Calculated properties

| Formula | Symmetry | Functional | Onset of direct absorption at 1 per μm [eV] | Computed onset above band gap [eV] | Onset of direct absorption at 10 per μm [eV] | Direct absorption at 589 nm [per μm] | Efficiency of an ideal solar cell 0.5 μm thick by direct absorption [%] |
|---|---|---|---|---|---|---|---|
| CaCoF5 | C2/m | r2SCAN+U shifted to the HSE06 gap | 4.83 | 0.31 | 5.48 | 0.00 | 0.0 |
| RbOsO4F | C2/m | r2SCAN shifted to the HSE06 gap | 4.23 | 0.02 | 4.26 | 0.00 | 0.0 |
| TlYFeCl6 | C2 | r2SCAN+U+rVV10 shifted to the HSE06 gap | 4.58 | 0.81 | 5.41 | 0.00 | 0.0 |
| CsReOF6 | P21/c | r2SCAN shifted to the HSE06 gap | 5.17 | 0.01 | 6.00 | 0.00 | 0.0 |